* AuZnPd$_{2}$In$_{2}$ (Cm): BEEF-vdW cell volume per atom 18 Å³/atom
* TaHf2S4TeSe (Cm): MS0 (remark: doubtful: it includes the strain energy of another functional's geometry) mixing enthalpy with respect to Cm TaHf$_{2}$S$_{4}$Se$_{2}$ and Cm TaHf$_{2}$S$_{4}$Te$_{2}$ -1.955 meV per atom
* MgAg2AsS4 (I-4): WC density of states within about 0.4 eV of the Fermi energy 0.307 states/eV per atom
* CuIrS$_{2}$ (P2$_{1}$/m): SevenNet-0 (machine-learned potential) K$_{0}$ 103 GPa
* CdHg$_{2}$STe$_{2}$ (100) (Imm2), 11.2 Å slab: LDA (remark: doubtful: it includes the strain energy of another functional's geometry) γ$_{surf}$ 0.3 J/m2
* HfZrCS (P-3m1), neutral C-site vacancy (next to 6 Hf), 32-atom supercell: r2SCAN+SOC density of states within about 0.4 eV of the Fermi energy 0.313 states/eV per atom
* LaPtAlSi$_{2}$ (100) (I4mm), 8.7 Å slab: r2SCAN average nearest-neighbor distance ⟨d$_{NN}$⟩ 2.588 Å, distance between the top and bottom atomic planes of the slab 6.760 Å, closest atom–atom distance 2.336 Å
* HfCo$_{5}$ (F-43m), neutral Co-site vacancy (16-fold site), 24-atom supercell: PBEsol density of states within about 0.4 eV of the Fermi energy 1.368 states/eV per atom, spin polarization P close to the Fermi level -59.04 %, total magnetic moment per cell 23.26 μ_B, maximum atom-resolved spin moment 1.668 μ_B